Simulation summary

1. amorphous SiO2 with 4.1 F per nm², etch step (*O)SiF3 + HF(g) + NH3(g) → *OH + NH3(g) + SiF4(g) (HF breaking the last Si-O back bond, with NH3 as the proton's relay; once the site has reacted with 1 HF), at the Si that starts bonded to F at 1.56, F at 1.57, F at 1.57 and O at 1.61 Å, whose 1.61 Å bond breaks, 1.45 nm² cell: r²SCAN+rVV10 (remark: one patch of a glass that a learned potential made; one site of one small amorphous model; the surface is metastable, as it has a lower form) change in the cell's outward dipole (after the step, with any gaseous product gone, from the surface before the step) 0.43 e Å
2. hydrogen-terminated silicon (110) with one Si-H bond per top-layer atom, etch step F2(g) → F (on a further H) + F (on the site's neighbour Si), with the surface's Si-H parted, which frees HF (the first reaction of F2 near the Si-Si chain bond of (*Si)(*SiH)2SiF), 1.25 nm² surface cell: r²SCAN+rVV10 change in the cell's outward dipole (with the products adsorbed, from the surface before the step) -0.31 e Å